Simulation summary

Task: estimate the r2SCAN result for triclinic B4 F2 O6 Sr1 (space group #2).
Answer: theoretical least direct gap 6.60 eV

Q: What does HSE06 + SOC give for n-type carriers in rhombohedral In1 Sn1 Te1 (space group #166)?
A: The Seebeck coefficient at 900 K (doping 1e+18 per cm³) is -127 μV/K, the Seebeck coefficient at 900 K (doping 1e+19 per cm³) is -178 μV/K and the Seebeck coefficient at 900 K (doping 1e+20 per cm³) is -159 μV/K.

Task: estimate the r2SCAN result for topaz (Al₂SiO₄F₂).
Answer: nearest neighbours (Si–O) 1.64 Å and nearest neighbours (Al–F) 1.79 Å

Task: estimate the r2SCAN result for Cu2BeSiS4 (space group I-42m) (at 600 K).
Answer: cubic forces at classical thermal displacements percent of harmonic 25, four phonon percent of heat carrying phonons scattering 20 and tunnelling percent of conductivity 6

Q: What does r²SCAN + SOC give for AgCd2InSe4 (space group I-42m) (remark: The undoped crystal's own electrons and holes change the coefficient by 10 μV/K or more up to 10¹⁹ per cm³ at 900 K, and the second set's often at heavier doping and lower temperature too. Those values hang on the gap, and on giving electrons and holes the same relaxation time. r2SCAN usually makes a gap too narrow. HSE06 gives these bands a gap of 1.13 eV)?
A: The undoped Seebeck coefficient (600 K) is -427 μV/K and the undoped Seebeck coefficient (900 K) is -286 μV/K.

Task: estimate the r2SCAN result for orthorhombic Na₂Mo₂O₇ (sodium dimolybdate) (space group #64) (remark: without LO-TO splitting).
Answer: highest zone-center phonon 964 cm-1

Q: What does r2SCAN give for monoclinic AlVO₄ (aluminum orthovanadate) (space group #13) (remark: without LO-TO splitting)?
A: The highest zone-center phonon is 857 cm-1.

Q: What does r²SCAN+rVV10 give for KMnSb (space group P4/nmm)?
A: The mean on site force constant (K) is 33 N/m, the mean on site force constant (Mn) is 77 N/m and the mean on site force constant (Sb) is 96 N/m.

Q: What does r2SCAN give for orthorhombic O5 Si2 Sr1 (space group #64)?
A: The strongest Raman line is 873 cm-1, the strongest Raman line percent of area is 14, the strongest Raman line efficiency is 14 ×10⁻⁹ per cm per sr, the total Raman efficiency is 97 ×10⁻⁹ per cm per sr and the mean electronic permittivity is 3.19.

Q: What does r²SCAN + SOC give for monoclinic Ag2 Hg1 Se2 Si1 Te2 (space group #5) (remark: The undoped crystal's own electrons and holes change the coefficient by 10 μV/K or more up to 10¹⁸ per cm³ at 600 K and up to 10¹⁹ at 900 K, and the second set's often at heavier doping and lower temperature too. Those values, of which some even have their sign reversed, hang on the gap, and on giving electrons and holes the same relaxation time. r2SCAN usually makes a gap too narrow. HSE06 gives these bands a gap of 0.88 eV)?
A: The undoped carriers of each sign (300 K) is 3.2e+14 per cm³, the undoped carriers of each sign (600 K) is 1.6e+17 per cm³ and the undoped carriers of each sign (900 K) is 2.1e+18 per cm³.

Task: estimate the r²SCAN+U result for monoclinic Co1 Fe1 Ge2 O6 (space group #15) (at T = 300 K).
Answer: lattice thermal conductivity within one 100 nm grain (a) 4.5 W/(m K), lattice thermal conductivity within one 100 nm grain (b) 4.1 W/(m K) and lattice thermal conductivity within one 100 nm grain (c) 6.5 W/(m K)

Task: estimate the r2SCAN result for rhombohedral As1 O3 Y1 (space group #160).
Answer: mean on site force constant (Y) 246 N/m, mean on site force constant (As) 396 N/m and mean on site force constant (O) 205 N/m